Computed values

C15 NbCr$_{2}$, +2.4% strain along [110], no Poisson relaxation by r2SCAN -> D(E) averaged from about 0.2 eV below to about 0.2 eV above E$_{F}$ 1.003 states/eV per atom, total energy per atom referenced to zero strain 7.983 meV/atom, uniaxial tensile stress (negative in compression) 7.659 GPa
MgTaN2 [R-3m] by PBEsol -> D(E) averaged from about 0.2 eV below to about 0.2 eV above E$_{F}$ 0.258 states/eV per atom, average electron speed at the Fermi level 6.780 10⁵ m/s, Voigt–Reuss–Hill shear modulus 161.2 GPa, E$_{Hill}$ 392.4 GPa, C$_{11}$ 496.3 GPa, C$_{12}$ 122.4 GPa
RuRh$_{2}$Al$_{3}$ [P4/mmm] by AM05 -> D(E) averaged from about 0.2 eV below to about 0.2 eV above E$_{F}$ 0.271 states/eV per atom
BaAuIn [P-6m2] by r2SCAN -> D(E) averaged from about 0.2 eV below to about 0.2 eV above E$_{F}$ 0.601 states/eV per atom, average electron speed at the Fermi level 5.833 10⁵ m/s, directionally averaged bare plasma frequency 4.612 eV, unscreened plasma energy in the basal plane 4.741 eV, Drude plasma energy ħω_p along the c axis 4.344 eV, ρ$_{0λ}$ averaged over transport directions 16.16 10⁻¹⁶ Ω m²
AuSn$_{2}$ [C2/m] by HSE06 -> D(E) averaged from about 0.2 eV below to about 0.2 eV above E$_{F}$ 0.363 states/eV per atom
Ga$_{4}$AlN$_{2}$As$_{3}$ [R3m], +1% (0001) biaxial strain, out-of-plane dimension fixed by optB86b-vdW -> D(E) averaged from about 0.2 eV below to about 0.2 eV above E$_{F}$ 0.110 states/eV per atom
Y$_{2}$AgC [R$\bar{3}$m] by mBEEF -> D(E) averaged from about 0.2 eV below to about 0.2 eV above E$_{F}$ 0.860 states/eV per atom, average electron speed at the Fermi level 3.170 10⁵ m/s
SrLaPt2Ge6 [Amm2] by r2SCAN -> D(E) averaged from about 0.2 eV below to about 0.2 eV above E$_{F}$ 0.310 states/eV per atom, Voigt–Reuss–Hill shear modulus 42.79 GPa, E$_{Hill}$ 111.9 GPa, ν$_{H}$ 0.308, speed of sound (longitudinal, polycrystalline) 4.243 km s⁻¹, transverse wave speed c$_{T}$ in a polycrystalline solid 2.237 km s⁻¹